First-principles data

| formula | space group | method | remark | result |
|---|---|---|---|---|
| hexagonal TaNiCu | P-6m2 | PET-OMat-S (machine-learned potential) | - | shear modulus (Hill average) 75.10 GPa; Young's modulus (Hill average) 198.9 GPa; elastic constant C11 326.7 GPa; elastic constant C12 156.1 GPa; elastic constant C13 85.82 GPa; elastic constant C33 391.9 GPa |
| monoclinic Mg3Au2InGe3 | Cm | MACE-MPA-0 (machine-learned potential) | - | shear modulus (Hill average) 11.29 GPa; Young's modulus (Hill average) 31.77 GPa; highest zone-centre vibration of the computed cell 228.5 cm⁻¹; Poisson's ratio (Hill average) 0.407; longitudinal speed of sound in a polycrystal 3.181 km/s; transverse speed of sound in a polycrystal 1.262 km/s |
| monoclinic Ru6Al4SiGe | C2/m | PET-MAD-S 1.6 (machine-learned potential) | - | shear modulus (Hill average) 115.8 GPa; Young's modulus (Hill average) 293.2 GPa; highest zone-centre vibration of the computed cell 360.0 cm⁻¹; energy of mixing from Ru3Al2Si and Ru3Al2Ge in the Cmmm structure 2.066 meV/atom; Poisson's ratio (Hill average) 0.266; longitudinal speed of sound in a polycrystal 6.492 km/s |
| monoclinic Cu2AgAuGa4O8 | C2/m | MACE-MPA-0 (machine-learned potential) | - | shear modulus (Hill average) 46.88 GPa; Young's modulus (Hill average) 125.2 GPa; highest zone-centre vibration of the computed cell 599.0 cm⁻¹; energy of mixing from AgAu3Ga4O8 and Cu3AgGa4O8 in the R-3m structure 5.323 meV/atom; Poisson's ratio (Hill average) 0.335; longitudinal speed of sound in a polycrystal 5.112 km/s |
| monoclinic HgMg2SeSTe | Cm | PET-OMat-S (machine-learned potential) | - | shear modulus (Hill average) 15.46 GPa; Young's modulus (Hill average) 41.28 GPa; highest zone-centre vibration of the computed cell 303.7 cm⁻¹; energy of mixing from HgMg2Se2Te and HgMg2S2Te in the P3m1 structure -1.431 meV/atom; Poisson's ratio (Hill average) 0.335; longitudinal speed of sound in a polycrystal 3.647 km/s |
| tetragonal TiAuAl2 | P4/mmm | EAM (force field) | doubtful: it relaxed to a cell whose proportions differ from the given one's by over 8% | shear modulus (Hill average) 19.14 GPa; Young's modulus (Hill average) 52.88 GPa; elastic constant C11 111.6 GPa; elastic constant C12 90.76 GPa; elastic constant C13 64.12 GPa; elastic constant C33 68.00 GPa |
| monoclinic CsCdInP2 | C2/m | MACE-MPA-0+D3(BJ) (machine-learned potential) | - | shear modulus (Hill average) 8.32 GPa; Young's modulus (Hill average) 22.86 GPa; Poisson's ratio (Hill average) 0.374; longitudinal speed of sound in a polycrystal 2.980 km/s; transverse speed of sound in a polycrystal 1.335 km/s; elastic Debye temperature 144.2 K |
| rhombohedral Ba3Sr3Ge2O2 | R-3m | DFT (PBEsol) | - | shear modulus (Hill average) 33.60 GPa; Young's modulus (Hill average) 81.15 GPa; elastic constant C11 90.43 GPa; elastic constant C12 22.97 GPa; elastic constant C13 25.27 GPa; elastic constant C33 88.25 GPa |
| monoclinic NaAlP2Se6 | C2 | MACE-MPA-0+D3(BJ) (machine-learned potential) | - | shear modulus (Hill average) 15.80 GPa; Young's modulus (Hill average) 40.38 GPa; Poisson's ratio (Hill average) 0.278 |
| tetragonal Ti4N3 | I4/mmm | PET-OMAD-S (machine-learned potential) | - | shear modulus (Hill average) 121.5 GPa; Young's modulus (Hill average) 306.8 GPa; elastic constant C11 452.8 GPa; elastic constant C12 102.8 GPa; elastic constant C13 108.1 GPa; elastic constant C33 397.8 GPa |
| monoclinic Fe2PtCo4Ni2 | C2/m | EAM (force field) | - | shear modulus (Hill average) 51.46 GPa; Young's modulus (Hill average) 140.5 GPa; highest zone-centre vibration of the computed cell 298.3 cm⁻¹; energy of mixing from Fe2PtNi6 and Fe2PtCo6 in the C2/m structure 1.077 meV/atom; Poisson's ratio (Hill average) 0.365; longitudinal speed of sound in a polycrystal 4.758 km/s |
| orthorhombic Mg5STe4 | Imm2 | PET-MAD-S 1.6 (machine-learned potential) | - | shear modulus (Hill average) 14.17 GPa; Young's modulus (Hill average) 37.84 GPa; highest zone-centre vibration of the computed cell 339.9 cm⁻¹; Poisson's ratio (Hill average) 0.335; longitudinal speed of sound in a polycrystal 4.020 km/s; transverse speed of sound in a polycrystal 2.001 km/s |
| monoclinic K2Cd3SnP4 | Cm | PET-MAD-S 1.6+D3(BJ) (machine-learned potential) | - | shear modulus (Hill average) 24.32 GPa; Young's modulus (Hill average) 60.41 GPa; Poisson's ratio (Hill average) 0.242; longitudinal speed of sound in a polycrystal 4.070 km/s; transverse speed of sound in a polycrystal 2.374 km/s; elastic Debye temperature 267.0 K |
| rhombohedral Li2YO6I | R-3 | DFT (PBEsol) | - | shear modulus (Hill average) 64.67 GPa; Young's modulus (Hill average) 162.3 GPa; elastic constant C11 197.8 GPa; elastic constant C12 51.27 GPa; elastic constant C13 78.43 GPa |
| monoclinic AlGaS2Se | Cc | DFT (PBEsol) | - | shear modulus (Hill average) 19.06 GPa; Young's modulus (Hill average) 46.81 GPa; highest zone-centre vibration of the computed cell 464.9 cm⁻¹; energy of mixing from Ga2S2Se and Al2S2Se in the I41md structure 1.689 meV/atom; Poisson's ratio (Hill average) 0.228; longitudinal speed of sound in a polycrystal 4.063 km/s |
| Ti3PdNi2 | P4/mmm | PET-OMat-S (machine-learned potential) | - | shear modulus (Hill average) 22.49 GPa; Young's modulus (Hill average) 64.05 GPa; elastic constant C11 141.2 GPa; elastic constant C12 133.8 GPa; elastic constant C13 147.4 GPa; elastic constant C33 181.8 GPa |